First-principles data

With PBEsol, we obtain for ScHfAu4 (C2/m) (remark: without LO-TO splitting) a highest-frequency Γ mode without LO–TO splitting of 238 cm-1.